When F on Se's site in HfSe3 (P21/m) (site 2e at 0.74 0.25 0.45) is calculated with DD-RSH-CAM, the (+/0) donor level above the valence band is 0.98 eV and the (+/0) donor level below the conduction band is 0.04 eV.